Computed values

Within r2SCAN, for the best-conducting or the mean polarisation, magnesium hafnium nitride (MgHf3N4) [Pm-3m] (wavelength: 633, thickness: 10) is found to have a lowest plasmon excitation energy (polarization-averaged or polarized along the best-conducting direction) of 2.74 eV.